At the DFT-r2SCAN level, Mg on the Si site in ZrSiO4 (zirconium silicate) (I4_1/amd) (remark: this charge state isn't settled) shows a local magnetic moment on the Mg atom in charge state +1, within its PAW sphere of 0.00 μB.
At the ωB97X-D3(BJ) level, Pt(CH3O)Cl(CO)2 + CH3OH → Pt(CH3O)2(CO)2 + HCl (gas-phase protonolysis) shows a ΔS_rxn at 298 K and 1 bar of -25.0 J/(mol K) and a zero-point energy correction to the reaction enthalpy of -9.9 kJ/mol.